formula & space group & system & method & remark & ¹¹B Fermi contact term A$_{iso}$ [MHz] & ¹¹B anisotropic hyperfine constant b (A∥ = a + 2b) [MHz] \\
\hline
h-BN & P63/mmc & C on N's site, at the measured lattice, charge 0, spin 1/2, about D3h symmetry, nucleus: B with 2 N at 1.44 Å and 1 C at 1.51 Å, 1.51 Å from the atom with the most spin, mean of 3 alike & HSE06 hybrid DFT & in a test radical the isotropic part was over 25% off the all-electron value & -19.3 & -2.22 \\